Computed values

[SCAN+rVV10] AgRhGeS4 (Imma, No. 74): onset of strong absorption (10 per μm) = 1.746 eV, reflectance at 589 nm = 37.90 %, refractive index at 589 nm = 3.955, extinction coefficient at 589 nm = 0.962, refractive index at 193 nm = 2.068, extinction coefficient at 193 nm = 1.792
[r2SCAN] Ca3In2O6 (I4/mmm, No. 139): onset of strong absorption (10 per μm) = 4.336 eV, reflectance at 589 nm = 12.01 %, refractive index at 589 nm = 2.061, extinction coefficient at 589 nm = 0.000, refractive index at 193 nm = 2.390, extinction coefficient at 193 nm = 0.900
[PBEsol] Lu2NbVO8 (C2, No. 5): onset of strong absorption (10 per μm) = 3.139 eV, reflectance at 589 nm = 19.78 %, refractive index at 589 nm = 2.602, extinction coefficient at 589 nm = 0.000, refractive index at 193 nm = 2.350
[rev-vdW-DF2] HfO3 (Cmcm, No. 63), under biaxial strain of +1% in the (010) plane, other dimensions fixed: onset of strong absorption (10 per μm) = 5.608 eV, reflectance at 589 nm = 12.81 %, refractive index at 589 nm = 2.115, extinction coefficient at 589 nm = 0.000, refractive index at 193 nm = 2.916, extinction coefficient at 193 nm = 0.562
[GW (G₀W₀@HSE06)] CuPt-ordered InGaAs2 (R3m): onset of strong absorption (10 per μm) = 2.294 eV, reflectance at 589 nm = 33.66 %, refractive index at 589 nm = 3.735, extinction coefficient at 589 nm = 0.317, refractive index at 193 nm = 1.916, extinction coefficient at 193 nm = 2.529
[rev-vdW-DF2] Hf3ZrS7Se (P3m1, No. 156): onset of strong absorption (10 per μm) = 1.655 eV, reflectance at 589 nm = 43.20 %, refractive index at 589 nm = 4.118, extinction coefficient at 589 nm = 1.674, refractive index at 193 nm = 2.139, extinction coefficient at 193 nm = 2.036
[r2SCAN+D3(BJ)] Mg3Al2P4 (C2/c), at 6 GPa: onset of strong absorption (10 per μm) = 3.093 eV, reflectance at 589 nm = 28.84 %, refractive index at 589 nm = 3.320, extinction coefficient at 589 nm = 0.006, refractive index at 193 nm = 1.784, extinction coefficient at 193 nm = 2.943
[TPSS] ordered Ba0.25Sr0.75O2 (Pmm2, No. 25): onset of strong absorption (10 per μm) = 6.181 eV, reflectance at 589 nm = 7.633 %, refractive index at 589 nm = 1.764, extinction coefficient at 589 nm = 0.000, refractive index at 193 nm = 2.138, extinction coefficient at 193 nm = 0.200
[HSE06] ordered In0.6Al0.4As (R3m, No. 160): onset of strong absorption (10 per μm) = 2.521 eV, reflectance at 589 nm = 31.31 %, refractive index at 589 nm = 3.521, extinction coefficient at 589 nm = 0.250, refractive index at 193 nm = 1.566, extinction coefficient at 193 nm = 2.701
[r2SCAN] InSnO3 (P-31m), -2.4% biaxial strain in the (0001) plane: onset of strong absorption (10 per μm) = 3.239 eV, reflectance at 589 nm = 15.01 %, refractive index at 589 nm = 2.263, extinction coefficient at 589 nm = 0.066, refractive index at 193 nm = 1.544, extinction coefficient at 193 nm = 0.686
[HSE06+D3] SiCl3 (R-3, No. 148), at 1.5 GPa: onset of strong absorption (10 per μm) = 6.470 eV, reflectance at 589 nm = 7.198 %, refractive index at 589 nm = 1.733, extinction coefficient at 589 nm = 0.000, refractive index at 193 nm = 2.329, extinction coefficient at 193 nm = 0.081
[evGW@r2SCAN] alpha-BaCu2Se2, +1.5% (001) biaxial strain: onset of strong absorption (10 per μm) = 2.354 eV, reflectance at 589 nm = 28.62 %, refractive index at 589 nm = 3.260, extinction coefficient at 589 nm = 0.349, refractive index at 193 nm = 2.397, extinction coefficient at 193 nm = 1.636